First-principles data

crystal & symmetry & system & functional & remark & specific surface energy [J m-2] \\
\hline
V3Ru3Ga2 & R3m & (11-20) surface, 4.2 Å film & DFT (PBEsol) & - & 2.32 \\
Bi3 Br2 Na1 O4 (110) surface & Amm2, No. 38 & 5.9 Å thin film & hybrid DFT (HSE06) & - & 0.50 \\
Au1 Cu1 Ga2 La1 (110) surface & P4/nmm, No. 129 & 8.7 Å thin film & SevenNet-l3i5 (machine-learned potential) & - & 0.85 \\
lead metastannate (11$\bar{2}$0) surface & R$\bar{3}$c, No. 167 & 11.6 Å thin film & DFT (r2SCAN) & - & 1.23 \\
Mo1 Ti5 (110) surface & P$\bar{1}$, No. 2 & 7.9 Å thin film & hybrid DFT (HSE06) & doubtful: it includes the strain energy of another functional's geometry & 2.50 \\
Au3 Co1 Ni2 Sn6 (100) surface & C2/m, No. 12 & 12.7 Å thin film & HSE03 & doubtful: it includes the strain energy of another functional's geometry & 1.14 \\
Ir8 Ni2 V1 (100) surface & C2/m, No. 12 & 6.5 Å thin film & DFT (r2SCAN) & - & 2.74 \\
C3 Mo1 Ti2 (001) surface & Pnma, No. 62 & 9.1 Å thin film & DFT (PBEsol) & - & 3.50 \\
Nb4RhPt3 & P4/mmm & (110) surface, 3.9 Å film & hybrid DFT (HSE06) & doubtful: it includes the strain energy of another functional's geometry & 2.51 \\
Rb2 Te5 (110) surface & C2/m, No. 12 & 6.7 Å thin film & rMS-RPBEl & doubtful: it includes the strain energy of another functional's geometry & 0.05 \\
La3ZnAl3Si2 & P-62m & (10-10) surface, 6.2 Å film & hybrid DFT (HSE06) & doubtful: it includes the strain energy of another functional's geometry & 1.04 \\
Sb2 Sc1 Y1 (11$\bar{2}$0) surface & P$\bar{3}$m1, No. 164 & 12.6 Å thin film & DFT (PBEsol) & - & 1.09 \\
Ba2 Hg1 Sb2 (100) surface & Cmc2$_{1}$, No. 36 & 9.7 Å thin film & DFT (PBEsol) & - & 0.61 \\
Al3 Cu1 Ge2 Mg3 (10$\bar{1}$0) surface & P$\bar{6}$2m, No. 189 & 17.4 Å thin film & r²SCAN+D3(BJ) & - & 1.06 \\
Co2 Ni1 Pd6 (001) surface & Fmmm, No. 69 & 11.4 Å thin film & EAM (force field) & - & 1.74 \\
Ag1 P1 Ru1 Sr1 (100) surface & P4/nmm, No. 129 & 7.9 Å thin film & DFT (r2SCAN) & - & 1.18 \\
Mn1 Nb2 Si2 (100) surface & P4/mbm, No. 127 & 12.6 Å thin film & MACE-MPA-0 (machine-learned potential) & not the ground state & 2.11 \\
CmAs (001) surface & Fm$\bar{3}$m, No. 225 & 5.8 Å thin film & DFT (LDA) & doubtful: it includes the strain energy of another functional's geometry & 0.89 \\
In2Ga4As3Sb3 & P31m & (10-10) surface, 12.7 Å film & DFT (PBEsol) & - & 0.48 \\
Li2CaAg2As2 & R-3m & (10-11) surface, 3.7 Å film & PET-OMat-S (machine-learned potential) & - & 0.80 \\
Ir6 Nb7 (10$\bar{1}$1) surface & R$\bar{3}$m, No. 166 & 4.5 Å thin film & hybrid DFT (HSE06) & doubtful: it includes the strain energy of another functional's geometry & 2.89 \\
Au2 Bi1 In2 (100) surface & Cmc2$_{1}$, No. 36 & 8.6 Å thin film & r²SCAN+SOC & doubtful: it includes the strain energy of another functional's geometry & 0.59 \\
CsSbF4 & C2 & (100) surface, 15.1 Å film & mBEEF & doubtful: it includes the strain energy of another functional's geometry & 0.13 \\
RhZnSn & F-43m & (110) surface, 4.3 Å film & hybrid DFT (HSE06) & doubtful: it includes the strain energy of another functional's geometry & 1.06 \\